DFT results

1. cubic tantalum mononitride: PET-MAD-S 1.6 (machine-learned potential) polycrystalline longitudinal sound velocity 4.923 km/s, S-wave velocity of the polycrystalline material 1.967 km/s, Debye characteristic temperature from elastic data 301.9 K